crystal	symmetry	theory	formation energy [eV/atom]
ZnAg₃Mg₂	Cmmm	DFT (r2SCAN)	-0.2
Fe3Pd6Pt	P21/m	DFT (r2SCAN)	-0.1
In₄Pt₃PdBa₂	P-4m2	DFT (r2SCAN)	-0.8
Cu₂Pt₃Pd₃	Pmmm	DFT (r2SCAN)	-0.1
Zr₃Hf₂Sc₃	Immm	DFT (r2SCAN)	0.1
CdTmTlCl₆	P-31c	r²SCAN+rVV10	-1.9
AgRhLa	Pmma	DFT (r2SCAN)	-0.5
Pd₄Zr₃Sb₄	I-42m	DFT (r2SCAN)	-0.8